r2SCAN+U predicts that delafossite cuprous ferrite (#166) has an average linear thermal expansion coefficient at room temperature from r2SCAN+U in the full quasi-harmonic approximation of 6.0 ×10⁻⁶ K⁻¹ and a proportion of the positive part of the thermal expansion coefficient α at room temperature cancelled by phonons with Grüneisen parameter γ < 0, from r2SCAN with a Hubbard U correction of 5 %.
r2SCAN+U predicts that MgMnF6 (R-3) has an average linear thermal expansion coefficient at room temperature from r2SCAN+U in the full quasi-harmonic approximation of 26.8 ×10⁻⁶ K⁻¹, a proportion of the positive part of the thermal expansion coefficient α at room temperature cancelled by phonons with Grüneisen parameter γ < 0, from r2SCAN with a Hubbard U correction of 0.00 %, a lowest linear thermal expansivity αL in any direction at room temperature computed with r2SCAN+U of 2.8 ×10⁻⁶ K⁻¹ and a r2SCAN+U linear expansion coefficient αL along the direction of greatest thermal expansion at room temperature of 34.8 ×10⁻⁶ K⁻¹.